Task: estimate the PBEsol result for ZrN (space group Fm-3m) (in biaxial tension in (100), equal strains in the plane, free along its normal) (remark: past the first instability in r2SCAN).
Answer: mean in-plane true stress σ∥ (biaxial ε = 10%) 34.4 GPa, mean in-plane true stress σ∥ (biaxial ε = 12%) 36.1 GPa, mean in-plane true stress σ∥ (biaxial ε = 14%) 36.4 GPa, mean in-plane true stress σ∥ (biaxial ε = 16%) 36.3 GPa and mean in-plane true stress σ∥ (biaxial ε = 18%) 35.7 GPa

Q: What does r2SCAN give for ZnO (space group No. 186) (wurtzite phase, (10-10) biaxial tension, equal in-plane strains, zero stress normal to the plane) (remark: past the first instability in r2SCAN)?
A: The mean in-plane true stress σ∥ (biaxial ε = 14%) is 22.3 GPa, the mean in-plane true stress σ∥ (biaxial ε = 15%) is 22.2 GPa and the mean in-plane true stress σ∥ (biaxial ε = 16%) is 15.7 GPa.

Task: estimate the RPBE result for Ru (space group No. 225) ((111) equi-biaxial tensile straining with free Poisson relaxation perpendicular to the plane) (remark: past the first instability in r2SCAN).
Answer: mean in-plane true stress σ∥ (biaxial ε = 4%) 21.4 GPa, mean in-plane true stress σ∥ (biaxial ε = 6%) 28.4 GPa, mean in-plane true stress σ∥ (biaxial ε = 8%) 33.4 GPa, mean in-plane true stress σ∥ (biaxial ε = 10%) 36.8 GPa, mean in-plane true stress σ∥ (biaxial ε = 12%) 38.7 GPa and mean in-plane true stress σ∥ (biaxial ε = 14%) 39.1 GPa